crystal	space group	system	theory	remark	result
reaction Rh(EtCp)(chd)* → Rh(cyclo[C(CHCH3)CHCHCHCH])(chd)* + H* on Rh(211) precovered with 7.9 O per nm²	-	1.78 nm² cell, chd: 1,3-cyclohexadiene	rev-vdW-DF2	this method missed its lab check on clean surfaces' barriers; the layer rearranges into a higher form than its reference, and a lower one may exist; an adsorbate's ring lies on the surface, and has nearly left its metal	activation barrier from the adsorbed reactant 0.73 eV
oxidation of the Si-Si bond in the silicon cluster model SiH(SiH3)(OH)-SiH3 by aqueous H2O2/HCl	-	3 additional explicit water molecules, 1 M preassociated etchant, stepwise oxidation	ωB97M-V/C-PCM//B3LYP-D4	this method missed its lab check	Gibbs energy barrier at 25 °C (largest rise from the reactants or any minimum reached first) 96.0 kJ/mol; log10 of the Eyring rate per bond in s⁻¹ (25 °C, 1 mol/L of preassociated etchant) -4.0
chlorine-passivated Si(100)-2×1 surface with a single Cl on every dimer atom	-	C atom (in C4H11N; bonded to 3 C and N) of reacted tBuNH2 (bonded to the surface, from which Cl came loose), adsorbate coverage of 0.85 per nm²	PBEsol ΔSCF on r2SCAN+rVV10 geometries	not checked against measurements; other products may be lower	core-level C 1s binding-energy shift (relative to C bonded to N and 3 C in gaseous tBuNH2) 0.45 eV
H2O* + F* -> HF* + OH* on Al/Cu-terminated η2 CuAl (001) (lattice parameters b < c < a)	-	-	optB88-vdW//rev-vdW-DF2	the same calculation in rev-vdW-DF2 missed its lab check; a lower minimum lies just before the saddle	activation barrier from the separately adsorbed reactants 1.11 eV
TiN(100) (clean surface)	-	O atom (bonded to C and Si, and to Ti of the surface; O-C 1.42 Å, O-Si 1.78 Å, O-surface Ti 2.10 Å; one of 2 alike) of intact adsorbed Si(OEt)4, adsorbate coverage of 0.86 per nm²	r2SCAN ΔSCF on r2SCAN+rVV10 geometries	its lab check passed, but had no case like this; the hole is probably overscreened in this small cell	core-level O 1s binding energy (from the Fermi level, calibrated to one measured line) 532.89 eV
the aqueous conversion of [Sr(C2O4)(OH)(H2O)5]⁻ (distorted dodecahedral, singlet, ligand bound by 2 carboxyl O) to [Sr(C2O4)(OH)(H2O)6]⁻ (square antiprismatic, singlet, ligand bound by 1 carboxyl O)	-	balanced by liquid water; ligand, in any protonation state: oxalate	ωB97M-V/SMD//B3LYP-D4 with no outer waters	not checked against measurements	standard Gibbs energy change at 25 °C 15.4 kJ/mol
GaSb (F-43m) with Si on 1.56% of the Ga sites (2.7×10²⁰ cm⁻³)	-	periodic array of neutral dopants, at the undoped r2SCAN+rVV10 lattice, no spin-orbit coupling	LAK on r2SCAN geometries	not checked against measurements	band velocity relative to the undoped band's (corrected for the array's band folding, at the Fermi surface) 0.98; spectral weight kept by the unfolded band (at the Fermi surface) 96 %; share of the band on Si (at the Fermi surface) 4.8 %; share of the band on the replaced atom before doping (at the Fermi surface) 0.8 %
dissociation of adsorbed CH3CH2OH into adsorbed CH2CH2OH and H on CO-precovered Ir(111) (7.8 CO per nm²)	-	cell cross-section 1.03 nm^2	harmonic transition-state theory on rev-vdW-DF2	this method missed its lab check on clean surfaces' barriers; the barrier may be too high, as the path starts above the reactants' lowest state; the layer rearranges into a higher form than its reference, and a lower one may exist	log10 of the reaction probability per collision from the gas (300 °C, if the layer doesn't block it) -10.5
thermal ALD of RhSi on Si-terminated MnP-type RhSi(011) (axes b < a < c) from Rh(acac)(CO)2, then SiH2I2	-	doses: 10 Pa for 2 s then 100 Pa for 10 s, with 5 s purges, acac: acetylacetonate	a mean-field microkinetic model on rev-vdW-DF2 (worse than guessing on published processes)	this model missed its lab check; growth from the precursor alone may be false; the precursor already loosens a ligand as it lands; the model has no sink for the precursor's carbon, so any that stays limits growth; some by-products' volatility is assumed; by-products leave only because the model's crowding weakens their binding; self-limited growth, with solid SiO2 favoured; the cycles swing, perhaps falsely, and their mean is taken	net Rh growth per cycle (400 °C) 0.85 atoms/nm²; net Si growth per cycle (400 °C) 1.1 atoms/nm²
magnesium aluminate spinel	-	vanadium on the aluminum site	DFT-HSE06	-	distance from the V atom to its nearest neighbour, O (charge -1) 2.09 Å; displacement of the V atom from the lattice site (charge -1) 0.00 Å
low quartz (silica)	-	Li_i–Zr_Si complex, charge 0, spin 1/2, about C2 symmetry, nucleus: Zr with 4 O at 1.95 to 2.08 Å, part of the defect and with the most spin	r2SCAN on HSE06 geometries	not checked against measurements	quadrupole coupling eQVzz/h of ⁹¹Zr -55.9 MHz
Co (cobalt)	Fm-3m	[100] tensile deformation with full transverse and shear relaxation	DFT-PBEsol	past the first instability in PBEsol	true tensile stress (at 30% tensile strain) 40.1 GPa; true tensile stress (at 32.5% tensile strain) 40.6 GPa; true tensile stress (at 35% tensile strain) 41.0 GPa; true tensile stress (at 37.5% tensile strain) 41.0 GPa; true tensile stress (at 40% tensile strain) 40.9 GPa; true tensile stress (at 42.5% tensile strain) 40.8 GPa
beta-Ga2O3	C2/m	Al on Ga's site next to Ti on Ga's site, charge 0, spin 1/2, on the Ga site with 6 O at a mean 2.00 Å and the Ga site with 6 O at a mean 2.00 Å, about C1 symmetry, nucleus: Ga with 4 O at 1.83 to 1.87 Å, 3.44 Å from the atom with the most spin	DFT-HSE06	rough, as it's sensitive to the k-mesh; the isotropic part lacks core polarization	isotropic ⁶⁹Ga hyperfine coupling a 10.1 MHz; axial ⁶⁹Ga hyperfine coupling b (A∥ = a + 2b) 0.61 MHz
V_C near the SiO2/4H-SiC(11-20) interface	-	0.7 Å into the 4H-SiC from interface 1, at a site bonded to 4 Si, Fermi level at the VBM of 4H-SiC, against graphite	HISS	one site in one model; includes a wider rearrangement of the stack; not converged with the cell's size; not checked against measurements	formation energy (charge +2) -0.54 eV
gas-phase dissociative ionization e⁻ + CoCp(vtms) → CoCp + SiMe3(vinyl)⁺ + 2 e⁻	-	vtms: vinyltrimethylsilane	PBE0-D3(BJ)//ωB97X-D3(BJ)	not checked against measurements	thermochemical threshold energy at 0 K 10.94 eV
one B atom on free-standing monolayer 1H-MoS2 with O in place of one S of the upper face	-	at the transition state for passing through	r2SCAN+rVV10	bonds of the sheet break open	harmonic wavenumber of the guest with the sheet held still (highest mode) 1045 cm-1; harmonic wavenumber of the guest with the sheet held still (2nd highest mode) 591 cm-1; harmonic wavenumber of the guest with the sheet held still (3rd highest mode) 351 cm-1
amorphous indium gallium zinc oxide with an atomic ratio of In:Ga:Zn = 2:1:3	-	In atom (bonded to 5 O at 2.11 to 2.25 Å), melt-quench model no. 4, without defects	HSE06 on r2SCAN geometries	such values missed their lab check, which had only other elements; a learned potential made the glass	quadrupole coupling C_Q of ¹¹⁵In 222 MHz
isolated Co adatom at the A step of stepped Au(111) (square microfacet)	-	-	transition-state theory on RPBE with r2SCAN+rVV10's prefactor	the same calculation in r2SCAN+rVV10 missed its lab check on barriers	rate per path of hopping on the terrace (25 °C) 2e+10 s⁻¹; rate per path of hopping on the terrace (100 °C) 4.9e+10 s⁻¹
reaction Al(iPr-amd)I2* → AlI2* + iPr-amd* on Al/Cu-terminated θ-CuAl2(101)	-	iPr-amd: N,N'-diisopropylacetamidinate	harmonic transition-state theory on RPBE//rev-vdW-DF2	the reactant is unbound in this method, so this means little	log10 of the forward rate constant in s⁻¹ (200 °C) 10.4; log10 of the forward rate constant in s⁻¹ (300 °C) 10.9; log10 of the forward rate constant in s⁻¹ (400 °C) 11.2
atomic I adsorbed on Si-terminated tetragonal MoSi2(112) precovered with 3.6 (Cp) per nm²	-	cell cross-section 1.65 nm^2	r2SCAN+rVV10//rev-vdW-DF2	the same calculation in rev-vdW-DF2 missed its lab check on clean surfaces; the search may have missed a lower arrangement of the layer; the clean surface's cell may differ in width	change in adsorption energy from the clean surface (positive if weaker) 0.63 eV
amorphous Ga-Zn oxide (Ga:Zn = 1:2)	-	Ga atom (bonded to 4 O; 3.44 Å from the defect) at interstitial H (charge -1; as a hydroxyl; nearest metals Zn at 2.4 Å, Zn at 2.5 Å, Zn at 2.6 Å, Zn at 2.6 Å and Ga at 3.2 Å)	DFT-r2SCAN	such values missed their lab check; a learned potential made the glass; metals trap two of the electrons, and in HSE06 such forms are almost never as stable as charge +1; includes a lasting rearrangement of the glass	quadrupole coupling C_Q of ⁷¹Ga 19.0 MHz; field-gradient asymmetry η 0.33
interstitial H in amorphous In-Sn-Zn oxide (In:Sn:Zn = 3:1:2)	-	charge -1, as a hydroxyl whose O is bonded to Zn at 1.97 Å, In at 2.18 Å, In at 2.40 Å, with the next O 1.81 Å from H	DFT-r2SCAN	a learned potential made the glass; this method's wavenumbers just missed their lab check	harmonic O-H stretch wavenumber 3253 cm-1; O-H bond length 0.989 Å; Bader charge of H 0.63 e
the aqueous cleavage of the Si-O bond of Si(OH)3-OH by F⁻	-	4 further explicit waters, etchant at 1 mol/L, associative path	PBE0-D3(BJ)/SMD//B3LYP-D4	this method missed its lab check	Gibbs energy barrier at 25 °C (largest rise from the reactants or any minimum reached first) 70.2 kJ/mol; log10 of the Eyring rate per bond in s⁻¹ (25 °C, 1 mol/L of etchant) 0.5
gaseous YCl3(py)	-	name: trichloro(pyridine)yttrium	binary-encounter-Bethe (BEB) theory on Hartree-Fock orbitals with an ωB97M-V threshold	not checked against measurements	peak total electron-impact ionization cross section 24.2 Å²; electron energy at the peak of the ionization cross section 74 eV